Q: What does PET-OMat-S (machine-learned potential) give for Fe4Sn3 [I4/mmm]?
A: The volume is 16.9 Å³ per atom.